{"compound": "Be3CS", "space_group": "P3m1", "system": "neutral V_Be (6-fold site), biaxially strained by -1.2% in the (0001) plane (ordered-cell indices), supercell of 35 atoms, chemical potentials of the pure elements", "method": "PBE+D3(BJ)", "defect formation enthalpy ΔHf [eV]": 2.09}
{"compound": "indium nitride (10-10)", "system": "6.1 Å thick film", "method": "DFT (PBEsol)", "surface energy σ [J/m²]": 1.27}
{"compound": "RbNiCl3", "space_group": "P63/mmc", "system": "neutral Rb vacancy, 30-atom cell", "method": "DFT (PBE)", "cell spin magnetic moment [μB]": 11, "largest atomic spin magnetic moment [μB]": 1.302}
{"compound": "BaSrTiHfO6", "space_group": "I-4", "system": "(100) surface, 5.7 Å film", "method": "MACE-MPA-0 (machine-learned potential)", "surface energy σ [J/m²]": 0.82}
{"compound": "NiPdGe", "space_group": "P-62m", "method": "AM05", "atomic volume [Å3/atom]": 13.2}
{"compound": "CoNi2Si6 (10-10)", "space_group": "P-3m1", "system": "9.8 Å thick film", "method": "vdW-DF", "remark": "doubtful: it includes the strain energy of another functional's geometry", "surface energy σ [J/m²]": 1.30}
{"compound": "Zr2Br5Cl3", "space_group": "P1", "method": "PBE+D3(BJ)", "mean Br NN distance [Å]": 2.549}
{"compound": "Ge3Si3N8", "space_group": "R3", "system": "Al substituting for Ge, 1 in 6", "method": "DFT-LDA", "remark": "doubtful", "cell spin magnetic moment [μB]": 1}
{"compound": "Hf3ZrS8", "space_group": "P-3m1", "system": "neutral H interstitial, 36-atom cell", "method": "DFT (PBE)", "remark": "doubtful", "cell spin magnetic moment [μB]": 0.000, "largest atomic spin magnetic moment [μB]": 0.000}
{"compound": "Mg2Hf2ZrTiO10", "space_group": "Cm", "method": "DFT (PBEsol)", "remark": "doubtful", "harmonic average of the effective mass of holes over crystal directions [m_e]": 1.099}
{"compound": "TiTaNbC3", "space_group": "P3m1", "method": "DFT (PBE)", "lattice parameter a [Å]": 3.140, "unit-cell parameter c [Å]": 7.668}
{"compound": "Hf2CoCuGe2 (11-20)", "space_group": "R3m", "system": "8.2 Å thick film", "method": "DFT (PBE)", "remark": "doubtful: it includes the strain energy of another functional's geometry", "surface energy σ [J/m²]": 2.04}
{"compound": "PtPdTe2Se2", "space_group": "Pm", "method": "r2SCAN meta-GGA", "density of electronic states g(E) within roughly 0.4 eV on either side of the Fermi level [states/eV per atom]": 0.347}
{"compound": "Ni3RuSi8", "space_group": "Pm-3m", "method": "PET-OMat-S (machine-learned potential)", "bulk modulus K [GPa]": 156}
{"compound": "MgZn5O6", "space_group": "R3", "system": "Li substituting for Zn (site 1 of 3), 1 in 20", "method": "DFT-LDA", "lattice parameter a [Å]": 5.532, "unit-cell parameter c [Å]": 15.42, "average bond length at the dopant site (4 nearest neighbors) [Å]": 1.941, "relative change in volume per atom [%]": -0.738}
{"compound": "monoclinic InGaO3", "system": "Ge_Ga, 1/6 substitution", "method": "r2SCAN meta-GGA", "remark": "doubtful: it includes the strain energy of another functional's geometry", "substitution energy [eV]": 1.87}
{"compound": "GeSi5N8", "space_group": "R-3m", "system": "In_Ge, 1/4 substitution", "method": "DFT (PBE)", "remark": "doubtful", "cell spin magnetic moment [μB]": 0.404, "largest atomic spin magnetic moment [μB]": 0.031}
{"compound": "Ta3GeSi5", "system": "(001)-cut slab, ~13 Å thick ({0001} of the parent hexagonal lattice), outermost Si replaced by Sn", "method": "DFT (PBEsol)", "work function Φ [eV]": 4.23}
{"compound": "Cd5S3Se2 (11-20)", "space_group": "R3m", "system": "4.3 Å thick film", "method": "MS2", "remark": "doubtful: it includes the strain energy of another functional's geometry", "surface energy σ [J/m²]": 0.31}
{"compound": "InAlSbBi (11-20)", "space_group": "R3m", "system": "9.2 Å thick film", "method": "WC", "electron affinity χ [eV]": 3.92}
{"compound": "Heusler MnCo2Si", "space_group": "Fm-3m", "system": "(110) surface, 5.9 Å film", "method": "DFT (PBE)", "density of electronic states g(E) within roughly 0.2 eV on either side of the Fermi level [states/eV per atom]": 0.832, "near-EF spin polarization [%]": 9.78, "largest atomic spin magnetic moment [μB]": 3.515}
{"compound": "HfTe2", "space_group": "C2/m", "method": "optB88-vdW", "atomic volume [Å3/atom]": 31.8}
{"compound": "HfZr2TiO8", "space_group": "I-4", "system": "neutral Hf_Zr (4-fold site), 24-atom host supercell", "method": "DFT (PBEsol)", "average outward breathing displacement of the defect's nearest neighbours [Å]": -0.014, "maximum host-atom displacement Δr_max [Å]": 0.016}
{"compound": "NbRu2Al (1 1 0)", "space_group": "P4/mmm", "system": "8.8 Å thick film", "method": "DFT (PBE)", "work function Φ [eV]": 4.56}